DFT results

The band of the symmetric C-H stretch of CH2 bonded to two C (mixed with the C-H stretch of CH bonded to two C and Ir; the higher in wavenumber of 2 such; 2 modes per cell) at the reacting site after the step O-H* + Ir(EtCp)(cod) → O-Ir(cod)* + EtCpH (cod = 1,5-cyclooctadiene) on α-cristobalite SiO2(101) surface with 4.9 single silanol groups per nm² (1.6 nm² cell) was studied in rev-vdW-DF2 (remark: the product may have lower forms), where its average bond length for the stretching mode equals 1.103 Å.